DFT results

1. Ta-W compound Ta5W [No. 12]: DFT (r2SCAN) surface energy of the most stable facet and termination 2.62 J/m2, work function ϕ of the energetically favoured termination of the easiest-to-form crystal face 4.90 eV
2. Ti-Ta-W compound TiTa6W5 [No. 10]: DFT (r2SCAN) surface energy of the most stable facet and termination 2.38 J/m2, work function ϕ of the energetically favoured termination of the easiest-to-form crystal face 4.58 eV
3. MnGaSn [I4/mmm]: DFT (r2SCAN) surface energy of the most stable facet and termination 0.65 J/m2, work function ϕ of the energetically favoured termination of the easiest-to-form crystal face 4.20 eV
4. dinickel boride (Ni2B) [No. 140]: DFT (r2SCAN) surface energy of the most stable facet and termination 2.41 J/m2, work function ϕ of the energetically favoured termination of the easiest-to-form crystal face 5.23 eV
5. ScTe [P63/mmc]: DFT (r2SCAN) surface energy of the most stable facet and termination 0.45 J/m2, work function ϕ of the energetically favoured termination of the easiest-to-form crystal face 4.20 eV
6. zirconium niobium telluride Zr4NbTe4 [No. 87]: r²SCAN+rVV10 surface energy of the most stable facet and termination 0.60 J/m2, work function ϕ of the energetically favoured termination of the easiest-to-form crystal face 3.50 eV
7. Nb-Pd compound Nb2Pd [No. 69]: r²SCAN+rVV10 surface energy of the most stable facet and termination 1.95 J/m2, work function ϕ of the energetically favoured termination of the easiest-to-form crystal face 4.27 eV
8. half-Heusler ZrRuSb: r²SCAN+rVV10 surface energy of the most stable facet and termination 0.75 J/m2, work function ϕ of the energetically favoured termination of the easiest-to-form crystal face 4.13 eV
9. HfMnGe [P-62m]: DFT (r2SCAN) surface energy of the most stable facet and termination 1.72 J/m2, work function ϕ of the energetically favoured termination of the easiest-to-form crystal face 4.38 eV
10. O1 Sb3 Zr5 [No. 193]: DFT (r2SCAN) surface energy of the most stable facet and termination 0.46 J/m2, work function ϕ of the energetically favoured termination of the easiest-to-form crystal face 3.89 eV
11. Np-Pd-Al compound NpPd5Al2 [No. 139]: DFT (r2SCAN) surface energy of the most stable facet and termination 1.30 J/m2, work function ϕ of the energetically favoured termination of the easiest-to-form crystal face 3.24 eV
12. MnFe4Si3 [Amm2]: DFT (r2SCAN) surface energy of the most stable facet and termination 1.51 J/m2, work function ϕ of the energetically favoured termination of the easiest-to-form crystal face 4.41 eV
13. yttrium copper oxide Y3CuO [No. 63]: DFT-PBEsol surface energy of the most stable facet and termination 1.09 J/m2, work function ϕ of the energetically favoured termination of the easiest-to-form crystal face 3.38 eV
14. scandium indium telluride Sc10In3Te3 [No. 189]: DFT (r2SCAN) surface energy of the most stable facet and termination 0.51 J/m2
15. vanadium tungsten silicide V3W3Si2 [No. 155]: DFT (r2SCAN) surface energy of the most stable facet and termination 2.44 J/m2, work function ϕ of the energetically favoured termination of the easiest-to-form crystal face 4.30 eV
16. hafnium titanium nitride HfTi2N3 [No. 164]: DFT (r2SCAN) surface energy of the most stable facet and termination 1.51 J/m2, work function ϕ of the energetically favoured termination of the easiest-to-form crystal face 2.45 eV
17. cubic perovskite BaNbO3 [Pm-3m]: DFT-PBEsol surface energy of the most stable facet and termination 0.74 J/m2
18. calcium scandium oxide Ca2ScO3 [No. 71]: DFT (r2SCAN) surface energy of the most stable facet and termination 0.66 J/m2, work function ϕ of the energetically favoured termination of the easiest-to-form crystal face 3.03 eV
19. hafnium telluride Hf3Te [No. 129]: r²SCAN+rVV10 surface energy of the most stable facet and termination 0.24 J/m2, work function ϕ of the energetically favoured termination of the easiest-to-form crystal face 4.08 eV
20. zirconium tantalum phosphide ZrTaP [No. 62]: DFT (r2SCAN) surface energy of the most stable facet and termination 1.87 J/m2
21. Sc-Ru-Bi compound Sc6RuBi2 [No. 189]: DFT (r2SCAN) surface energy of the most stable facet and termination 0.81 J/m2, work function ϕ of the energetically favoured termination of the easiest-to-form crystal face 3.82 eV
22. Pu-Hg-Bi compound Pu2Hg3Bi3 [No. 47]: DFT (r2SCAN) surface energy of the most stable facet and termination 0.39 J/m2
23. C1 Ge2 Mo2 Th1 [No. 127]: r²SCAN+rVV10 surface energy of the most stable facet and termination 1.05 J/m2, work function ϕ of the energetically favoured termination of the easiest-to-form crystal face 4.40 eV
24. Gd-Cu-Al compound GdCuAl [No. 189]: DFT (r2SCAN) surface energy of the most stable facet and termination 1.05 J/m2, work function ϕ of the energetically favoured termination of the easiest-to-form crystal face 2.84 eV